Computed values

Compound, Case, Functional, Remark, Result
Ga-Zn-O in the amorphous phase (Ga:Zn at. ratio 1:2), "Ga atom (bonded to 4 O; 2.40 Å from the defect) at interstitial H (charge +1; as a hydroxyl; nearest metals Zn at 2.4 Å, Ga at 2.4 Å, Zn at 2.5 Å, Zn at 2.7 Å and Ga at 2.9 Å)", HSE06 on r2SCAN geometries, such values missed their lab check; a learned potential made the glass, ⁷¹Ga QCC (C_Q) -22.8 MHz
Ga-Zn-O in the amorphous phase (Ga:Zn at. ratio 2:1), "Ga atom (bonded to 4 O; to 5 O without the defect; 2.61 Å from the defect) at interstitial H (charge -1; as H on metal; nearest metals Ga at 1.5 Å, Ga at 2.6 Å, Ga at 2.8 Å, Ga at 3.1 Å and Zn at 3.1 Å)", LAK on r2SCAN geometries, such values missed their lab check; a learned potential made the glass; usually not the lowest form at this charge; includes a lasting rearrangement of the glass, ⁷¹Ga QCC (C_Q) -17.2 MHz
"In-Ga-Zn oxide (amorphous, 1:4:1 metal atomic ratio)", "Ga atom (bonded to 4 O; 3.79 Å from the defect) at an O vacancy (charge 0; the missing O was bonded to 3 In and 1 Ga; nearest metals Ga at 1.6 Å, In at 1.8 Å, In at 2.6 Å, In at 2.7 Å and Ga at 3.2 Å)", LAK on r2SCAN geometries, such values missed their lab check; a learned potential made the glass, ⁷¹Ga QCC (C_Q) 15.8 MHz
Ga-Zn-O in the amorphous phase (Ga:Zn at. ratio 5:1), "Ga atom (bonded to 4 O; to 5 O without the defect; 2.18 Å from the defect) at an O vacancy (charge +2; the missing O was bonded to 3 Ga; nearest metals Ga at 2.2 Å, Ga at 2.5 Å, Ga at 2.6 Å, Ga at 3.1 Å and Zn at 3.1 Å)", r²SCAN, such values missed their lab check; a learned potential made the glass, ⁷¹Ga QCC (C_Q) -29.6 MHz; asymmetry parameter η of the electric field gradient tensor 0.70
Ga-Zn-O in the amorphous phase (Ga:Zn at. ratio 1:1), "Ga atom (bonded to 4 O; 2.74 Å from the defect) at interstitial H (charge +1; as a hydroxyl; nearest metals Ga at 2.4 Å, Zn at 2.6 Å, Ga at 2.7 Å, Zn at 2.9 Å and Ga at 3.1 Å)", LAK on r2SCAN geometries, such values missed their lab check; a learned potential made the glass, ⁷¹Ga QCC (C_Q) 15.6 MHz
In-Ga-O in the amorphous phase (In:Ga at. ratio 1:1), "Ga atom (bonded to 4 O; 3.31 Å from the defect) at an O vacancy holding two H (charge 0; as two H on metals; the missing O was bonded to 2 In and 2 Ga; nearest metals Ga at 2.2 Å, Ga at 2.2 Å, In at 2.3 Å, In at 2.8 Å and In at 3.4 Å)", LAK on r2SCAN geometries, such values missed their lab check; a learned potential made the glass, ⁷¹Ga QCC (C_Q) -18.9 MHz
glassy Ga₂O₃, "Ga atom (bonded to 5 O; 3.84 Å from the defect) at interstitial H (charge -1; as H on metal; nearest metals Ga at 1.6 Å, Ga at 2.5 Å, Ga at 3.0 Å, Ga at 3.2 Å and Ga at 3.3 Å)", HSE06 on r2SCAN geometries, such values missed their lab check; a learned potential made the glass; usually not the lowest form at this charge; includes a lasting rearrangement of the glass, ⁷¹Ga QCC (C_Q) -9.7 MHz
amorphous In-Ga oxide (In:Ga = 1:2), "Ga atom (bonded to 4 O; 3.52 Å from the defect) at interstitial H (charge -1; as a hydroxyl; nearest metals Ga at 2.5 Å, In at 2.7 Å, Ga at 3.1 Å, In at 3.2 Å and Ga at 3.2 Å)", HSE06 on r2SCAN geometries, "such values missed their lab check; a learned potential made the glass; the structure isn't a minimum in HSE06; metals trap two of the electrons, and in HSE06 such forms are almost never as stable as charge +1; includes a lasting rearrangement of the glass", ⁷¹Ga QCC (C_Q) 22.1 MHz
amorphous In-Ga-Zn oxide (In:Ga:Zn = 2:3:1), "Ga atom (bonded to 4 O; to 5 O without the defect; 3.79 Å from the defect) at an O vacancy holding one H (charge -1; as H on metal; the missing O was bonded to 1 In, 1 Ga and 2 Zn; nearest metals Zn at 1.8 Å, Zn at 1.9 Å, Ga at 2.1 Å, In at 2.4 Å and In at 3.4 Å)", r²SCAN, "such values missed their lab check; a learned potential made the glass; metals trap two of the electrons, and in HSE06 such forms are almost never as stable as charge +1", ⁷¹Ga QCC (C_Q) -6.2 MHz; asymmetry parameter η of the electric field gradient tensor 0.64
In-Ga-O in the amorphous phase (In:Ga at. ratio 1:5), "Ga atom (bonded to 5 O at 1.87 to 1.99 Å), defect-free quenched configuration #6", HSE06 on r2SCAN geometries, such values missed their lab check; a learned potential made the glass, ⁷¹Ga QCC (C_Q) -11.8 MHz
"In-Ga-Zn oxide (amorphous, 3:2:1 metal atomic ratio)", "Ga atom (bonded to 4 O; 2.96 Å from the defect) at an O vacancy with one H 2.8 Å away (charge -1; as H on metal; the missing O was bonded to 4 In; the metals nearest to the vacant site are In at 1.7 Å, In at 2.0 Å, In at 2.2 Å, In at 2.4 Å and Ga at 3.4 Å)", HSE06 on r2SCAN geometries, "such values missed their lab check; a learned potential made the glass; it may ionize in a larger cell; metals trap two of the electrons, and in HSE06 such forms are almost never as stable as charge +1", ⁷¹Ga QCC (C_Q) 17.5 MHz
"In-Ga-Zn oxide (amorphous, 5:1:3 metal atomic ratio)", "Ga atom (bonded to 5 O at 1.82 to 2.19 Å), defect-free quenched configuration #6", r²SCAN, such values missed their lab check; a learned potential made the glass, ⁷¹Ga QCC (C_Q) 10.6 MHz; asymmetry parameter η of the electric field gradient tensor 0.75
"In-Ga-Zn oxide (amorphous, 2:1:2 metal atomic ratio)", "Ga atom (bonded to 4 O; 3.23 Å from the defect) at an O vacancy holding two H (charge 0; as two H on metals; the missing O was bonded to 3 In and 1 Zn; nearest metals In at 2.0 Å, Zn at 2.1 Å, In at 2.2 Å, In at 2.3 Å and Zn at 3.6 Å)", r²SCAN, such values missed their lab check; a learned potential made the glass, ⁷¹Ga QCC (C_Q) -12.2 MHz; asymmetry parameter η of the electric field gradient tensor 0.55
"In-Ga-Zn oxide (amorphous, 3:1:2 metal atomic ratio)", "Ga atom (with a share of the trapped electrons; neighbours O at 1.91, 1.91 and 1.93 Å; nearest metal Zn at 2.42 Å; 1.98 Å from the defect) at an O vacancy holding one H (charge -1; as H on metal; the missing O was bonded to 1 In, 1 Ga and 2 Zn; nearest metals Ga at 2.0 Å, Zn at 2.1 Å, Zn at 2.1 Å, In at 2.5 Å and Ga at 3.3 Å)", r²SCAN, "such values missed their lab check; a learned potential made the glass; it may ionize in a larger cell; metals trap two of the electrons, and in HSE06 such forms are almost never as stable as charge +1; the sign means little, as η is near 1", ⁷¹Ga QCC (C_Q) -16.4 MHz; asymmetry parameter η of the electric field gradient tensor 0.95
In-Ga-O in the amorphous phase (In:Ga at. ratio 3:1), "Ga atom (bonded to 4 O; to 6 O without the defect; 2.54 Å from the defect) at an O vacancy (charge 0; the missing O was bonded to 3 In and 1 Ga; nearest metals In at 1.5 Å, In at 2.4 Å, Ga at 2.5 Å, In at 2.6 Å and In at 2.8 Å)", r²SCAN, such values missed their lab check; a learned potential made the glass; it may ionize in a larger cell; includes a lasting rearrangement of the glass, ⁷¹Ga QCC (C_Q) 27.1 MHz; asymmetry parameter η of the electric field gradient tensor 0.26
"In-Ga-Zn oxide (amorphous, 1:3:2 metal atomic ratio)", "Ga atom (bonded to 4 O; to 5 O without the defect; 3.25 Å from the defect) at an O vacancy holding one H (charge +1; as H on metal; the missing O was bonded to 2 In, 1 Ga and 1 Zn; nearest metals In at 2.0 Å, Zn at 2.1 Å, In at 2.4 Å, Ga at 3.0 Å and Ga at 3.3 Å)", HSE06 on r2SCAN geometries, such values missed their lab check; a learned potential made the glass, ⁷¹Ga QCC (C_Q) 12.1 MHz
"In-Ga-Zn oxide (amorphous, 2:1:1 metal atomic ratio)", "Ga atom (bonded to 5 O; 2.70 Å from the defect) at interstitial H (charge -1; as H on metal; nearest metals In at 1.8 Å, Ga at 1.9 Å, Ga at 2.7 Å, Ga at 3.2 Å and In at 3.2 Å)", r²SCAN, such values missed their lab check; a learned potential made the glass; the structure isn't a minimum in HSE06; usually not the lowest form at this charge; includes a lasting rearrangement of the glass, ⁷¹Ga QCC (C_Q) 20.6 MHz; asymmetry parameter η of the electric field gradient tensor 0.78
amorphous In-Ga-Zn oxide (In:Ga:Zn = 1:2:1), "Ga atom (bonded to 4 O at 1.81 to 1.91 Å), defect-free, quenched sample 6", HSE06 on r2SCAN geometries, such values missed their lab check; a learned potential made the glass, ⁷¹Ga QCC (C_Q) 18.9 MHz
In-Ga-O in the amorphous phase (In:Ga at. ratio 2:1), "Ga atom (bonded to 5 O; 3.96 Å from the defect) at an O vacancy holding one H (charge +1; as H on metal; the missing O was bonded to 3 In and 1 Ga; nearest metals In at 2.2 Å, In at 2.2 Å, In at 2.2 Å, Ga at 2.3 Å and Ga at 4.0 Å)", r²SCAN, such values missed their lab check; a learned potential made the glass, ⁷¹Ga QCC (C_Q) -13.9 MHz; asymmetry parameter η of the electric field gradient tensor 0.66
"In-Ga-Zn oxide (amorphous, 4:1:1 metal atomic ratio)", "Ga atom (bonded to 4 O; 3.37 Å from the defect) at an O vacancy (charge 0; the missing O was bonded to 4 In; nearest metals In at 2.0 Å, In at 2.1 Å, In at 2.5 Å, In at 2.7 Å and Ga at 3.4 Å)", HSE06 on r2SCAN geometries, such values missed their lab check; a learned potential made the glass, ⁷¹Ga QCC (C_Q) 12.4 MHz
low-density a-InGaZnO₄ (ρ = 5.53 g/cm³), "Ga atom (bonded to 4 O; 3.92 Å from the defect) at an O vacancy (charge +2; the missing O was bonded to 1 In, 1 Ga and 2 Zn; nearest metals Zn at 1.5 Å, Ga at 2.3 Å, In at 2.4 Å, Ga at 3.2 Å and Zn at 3.3 Å)", LAK on r2SCAN geometries, "such values missed their lab check; a learned potential made the glass; the sign means little, as η is near 1", ⁷¹Ga QCC (C_Q) 13.8 MHz
"In-Ga-Zn oxide (amorphous, 1:3:6 metal atomic ratio)", "Ga atom (bonded to 4 O; 3.42 Å from the defect) at an O vacancy holding one H (charge -1; as H on metal; the missing O was bonded to 2 Ga and 2 Zn; nearest metals Zn at 1.8 Å, Zn at 2.2 Å, Ga at 2.7 Å, Ga at 3.1 Å and Ga at 3.4 Å)", LAK on r2SCAN geometries, "such values missed their lab check; a learned potential made the glass; it may ionize in a larger cell; metals trap two of the electrons, and in HSE06 such forms are almost never as stable as charge +1", ⁷¹Ga QCC (C_Q) -14.0 MHz